{"compound": "LiTi6C5O2", "space_group": "R-3m", "method": "r²SCAN", "K0 [GPa]": 208}
{"compound": "Ba4Bi2O (barium bismuth oxide)", "space_group": "I4mm", "system": "(110) facet", "method": "r2SCAN+rVV10", "surface energy [J/m²]": 0.6}
{"compound": "AsCl5", "space_group": "Pmmn", "method": "G0W0 with the Bethe-Salpeter equation (from r2SCAN)", "theoretical optical band gap (G0W0-BSE) [eV]": 2.36, "lowest direct exciton energy (G0W0+BSE) [eV]": 2.36, "theoretical excitonic binding energy entering the optical bandgap [eV]": 1.40}
{"compound": "PrRu4B4", "space_group": "P42/n", "method": "LDA", "shear modulus of elasticity [GPa]": 108, "tensile modulus [GPa]": 285}
{"compound": "SrV10O15 (strontium vanadium oxide)", "space_group": "Cmce", "method": "r2SCAN+U with independent particles and r2SCAN+U's gap, at long wavelengths", "independent-particle birefringence Δn in the long-wavelength limit": 0.457, "independent-particle refractive index in the long-wavelength limit": 2.84}
{"compound": "ordered In0.2Ga0.8S", "space_group": "Pnnm", "system": "temperature: 300", "method": "r2SCAN+rVV10", "r2SCAN BTE 4ph share of heat-carrying phonon scattering at T = 300 K [%]": 7.0, "phonon mean free path at 50% cumulative lattice thermal conductivity at 300 K (BTE, r2SCAN) [nm]": 65.7}
{"compound": "Na2Li2Ca8BiSb3O4", "space_group": "Pmmm", "system": "carriers: both", "method": "HSE06 with spin-orbit coupling where it matters, at 300 K", "electron density-of-states effective mass (HSE06) [m₀]": 0.22, "valence-band DOS effective mass md* from HSE06 [m₀]": 0.25}
{"compound": "CdMnIn4O8 (cadmium manganese indium oxide)", "space_group": "F-43m", "method": "r2SCANh", "theoretical Eg (direct) [eV]": 1.87, "theoretical energy gap including spin-orbit interaction [eV]": 1.79, "ρ [g cm⁻³]": 6.66, "energy above the lowest-energy combination of other phases [meV atom⁻¹]": 8}
{"compound": "Cd2AuInTe4 (cadmium gold indium telluride)", "space_group": "I-42m", "method": "r2SCAN+rVV10", "mean atomic volume [Å³/atom]": 34}
{"compound": "CuSe", "space_group": "P-3m1", "method": "r²SCAN", "K0 [GPa]": 74}
{"compound": "Zn2In2RhVO9", "space_group": "Cm", "method": "HSE06", "theoretical band gap [eV]": 2.7}
{"compound": "HfS (hafnium sulfide)", "space_group": "P63/mmc", "method": "rev-vdW-DF2", "ΔEf [eV per atom]": -1.5}
{"compound": "Be4Si3P2Se3", "space_group": "P-4m2", "method": "HSE06", "min[E_CB2(k) − E_CB1(k)] for k near the CBM (HSE06, up to 5 eV) [eV]": 0.56}
{"compound": "Li2Sr2N (lithium strontium nitride)", "space_group": "R-3m", "method": "vdW-DF3-opt2", "magnetization M [μ_B/atom]": 0.0}
{"compound": "Ga7Hf16N16Cl16", "space_group": "P-3", "method": "r2SCAN+rVV10", "theoretical band gap [eV]": 0.0}
{"compound": "antifluorite Rh2P", "method": "PBEsol", "300 K resistivity of 8-nm-wide square nanowires calculated with spin-orbit interaction [μΩ cm]": 16.0}
{"compound": "(10-13)-oriented SrBrF3 surface", "space_group": "P-6m2", "method": "r²SCAN", "remark": "may be polar", "surface energy [J/m²]": 0.4}
{"compound": "ZnGeAs2", "space_group": "P-4m2", "experimental value": "ZnGeAs2 (I-42d): density 5.29 g/cm³ (298 K, pycnometry)", "method": "r2SCAN+rVV10", "ρ [g cm⁻³]": 5.37, "energy above the lowest-energy combination of other phases [meV atom⁻¹]": 27, "cohesive energy Ec [eV per atom]": 3.16}
{"compound": "LiTi3N4", "space_group": "C2/m", "system": "spin-orbit: if heavy", "method": "phonons alone in r2SCAN, at 300 K", "resistivity due to electron-phonon scattering at 300 K [μΩ cm]": 30.40, "r2SCAN electron mean free path at 300 K, including any spin-orbit correction [nm]": 6.9}
{"compound": "Pb3Bi2Te6 (lead bismuth telluride)", "space_group": "C2/m", "system": "(10-1) facet", "method": "r2SCAN+rVV10", "surface energy [J/m²]": 0.3}
{"compound": "CsY2Ag3Te5 (cesium yttrium silver telluride)", "space_group": "Cmcm", "method": "r²SCAN", "K0 [GPa]": 35}
{"compound": "SiTeSe", "space_group": "I212121", "method": "r2SCAN+rVV10", "shear modulus of elasticity [GPa]": 15, "tensile modulus [GPa]": 38}
{"compound": "CaMg4SnBi2 intermetallic", "space_group": "P63/mmc", "method": "HSE06", "theoretical Eg (direct) [eV]": 0.65, "ρ [g cm⁻³]": 4.83, "energy above the lowest-energy combination of other phases [meV atom⁻¹]": 34}
{"compound": "Ca2YC6", "space_group": "Immm", "method": "r²SCAN", "mean atomic volume [Å³/atom]": 15}